Crystal & Case & Functional & Remark & ΔE_diss(0 K) [eV] \\
\hline
gas-phase dissociation (CF3)2C=CH2 → CF3CCH2 + CF3 & parent molecule: hexafluoroisobutene & B2GP-PLYP-D3(BJ)//ωB97X-D3(BJ) & not checked against measurements & 4.46 \\
removal of CO from gaseous Fe(C4H6)(CO) to leave Fe(C4H6) & ligand: butadiene & B2GP-PLYP-D3(BJ)//ωB97X-D3(BJ) & not checked against measurements & 1.96 \\
removal of NH from gaseous HNCO to leave CO & parent molecule: isocyanic acid & r²SCAN-D4//ωB97X-D3(BJ) & not checked against measurements & 4.06 \\
F atom loss from gaseous AlHF2 to form AlHF & - & ωB97M-V//ωB97X-D3(BJ) & not checked against measurements & 6.79 \\
the gas-phase dissociation MoF2Cl2 → MoFCl2 + F & - & B2GP-PLYP-D3(BJ)//ωB97X-D3(BJ) & not checked against measurements & 4.61 \\
the gas-phase dissociation SiH3(OSiMe3) → SiH2(OSiMe3) + H & - & r²SCAN-D4//ωB97X-D3(BJ) & not checked against measurements & 3.74 \\
O atom loss from gaseous SiOF2 to form SiF2 & - & CCSD(T)//ωB97X-D3(BJ) & not checked against measurements & 5.23 \\
the gas-phase dissociation AlH(OH2) → Al(OH2) + H & - & r²SCAN-D4//ωB97X-D3(BJ) & not checked against measurements; a structure keeps a stray imaginary mode & 2.97 \\
Br atom loss from gaseous NHBr to form NH & - & B2GP-PLYP-D3(BJ)//ωB97X-D3(BJ) & not checked against measurements & 2.03 \\
the gas-phase dissociation BeCl2 → BeCl + Cl & - & ωB97M-V//ωB97X-D3(BJ) & not checked against measurements & 5.67 \\
gas-phase dissociation SiF2(NMe2) → SiF(NMe2) + F & - & r²SCAN-D4//ωB97X-D3(BJ) & not checked against measurements & 4.72 \\
removal of NH3 from gaseous BCl2(NH3) to leave BCl2 & - & CCSD(T)//ωB97X-D3(BJ) & not checked against measurements & 1.07 \\